With DFT-r2SCAN, we obtain for an iron dopant on a vanadium site (Fe_V) in tetragonal N2 V1 Zr1 (I4_1/amd, #141) (1 in 8) (remark: not the ground state) a density of states within about 0.4 eV of the Fermi energy of 0.484 states/eV per atom, a spin polarisation near the Fermi level of 50.10 %, a total spin magnetic moment of the cell of 18.96 Bohr magnetons and a largest single-site spin moment (m_max) of 3.408 Bohr magnetons.